Calculated properties

| Formula | Symmetry | Theory | Result |
|---|---|---|---|
| zinc tin oxide (Zn3SnO) | Pm-3m | SevenNet-0 (machine-learned potential) | E_f -0.14 eV/atom |
| kesterite Cu2ZnSiS4 | I-4 | r²SCAN | conduction-band effective mass 0.24 m_e |
| magnesium silver chloride (Mg2AgCl5) | Cmcm | GGA-PBEsol | lowest ω_opt(Γ) (< 0 if imaginary) -51.15 cm^-1; average electronic part of the relative permittivity 3.334; zero-frequency electronic refractive index (directional average) 1.826 |
| intermetallic MgCdSc3Ag | I4/mmm | GGA-PBEsol | V/N 20.9 A^3/atom |
| intermetallic AgAu2InSn2 | P-4m2 | GGA-PBEsol | V/N 22.8 A^3/atom |
| C4H9N | P21/c | HSE06+D3 | conduction-band effective mass 1.24 m_e |
| magnesium mercury sulfide (MgHg2S3) | Cc | GGA-PBEsol | V/N 24.4 A^3/atom |
| intermetallic Zr4Ag | C2/m | GGA-PBEsol | E_f -0.03 eV/atom |